Crystal	Space group	System	experiment	Functional	Theoretical band gap [eV]
zincblende SiGe	F-43m	uniaxial [110] strain of -0.5%	Si0.5Ge0.5 (alloy, amorphous): optical gap = 1.45 eV (film, hydrogenated a-Si,Ge:H, about 50 at.% Ge, glow discharge, Tauc plot)	HSEsol	1.0
tetragonal tungsten trioxide	P4/nmm	(100)-plane biaxial strain: -2.4%	WO3 (P21/c): band gap = 2.7 eV (n-type)	HSE06 hybrid DFT	1.7